Calculations on Cl in fcc Rh: grain-boundary diffusion, Σ9 (221)[1-10] symmetric tilt with PBEsol (remark: the same calculation in r2SCAN missed its lab check) yield an E$_{seg}$ relative to the most stable bulk Rh site (negative = bound) of -1.20 eV.